(0 0 1)-oriented D0a NbNi₃ surface, slab: large | RPBE | adsorption energy of C by RPBE 2.12 eV | adsorption energy of O by RPBE -0.75 eV | adsorption energy of C less that of O by RPBE 2.88 eV
LaPd2Pb [Pmma], (001) surface | RPBE | adsorption energy of C by RPBE 3.87 eV | adsorption energy of CH3 by RPBE 1.12 eV | adsorption energy of C less that of CH3 by RPBE 2.76 eV